Simulation summary

crystal	space group	case	method	result
KAuBr3	-	(100)-oriented slab, with a thickness of about 11 Å, orientation given in the ordered crystal's own axes	optB88-vdW	EA 5.11 eV
CsNiBr3	P6_3/mmc	neutral hydrogen interstitial (H_{i}), 30-atom host supercell	r2SCAN	calculated largest gap near EF 1.713 eV; calculated E_LUMO − E_HOMO 1.713 eV